DFT results

crystal & symmetry & system & functional & strain energy [meV per atom] & uniaxial stress (tension positive) [GPa] \\
\hline
SnSi2GeO8 & C2 & +1.2% uniaxial strain along [010] & GGA-PBEsol & 0.173 & 0.339 \\